First-principles data

ScAl2Si2 in P-3m1, (0001) surface, 6.2 Å film / LDA / density of electronic states g(E) within roughly 0.2 eV on either side of the Fermi level: 0.534 states/eV per atom
La3Rh4Ga2 in No. 12, neutral Rh vacancy (V_Rh) (next to 3 Ga, 4 La and 3 Rh), 27-atom supercell / r²SCAN+SOC / density of electronic states g(E) within roughly 0.4 eV on either side of the Fermi level: 0.619 states/eV per atom